Simulation summary

[GGA-PBEsol] CoPd [Pm-3m]: DOS within ~0.2 eV of EF = 1.613 states/eV per atom, average vF = 2.444 10⁵ m/s, spin polarization ratio near the Fermi energy = -87.48 %, largest atomic spin magnetic moment = 1.942 μ_B; vs experimental value: CoPd (phase not stated): ordered moment 2 μB (for Co, neutron diffraction)
[r²SCAN] tetragonal CoIr2Pd2 [No. 139] (remark: doubtful: two programs disagree under PBEsol): DOS within ~0.2 eV of EF = 1.259 states/eV per atom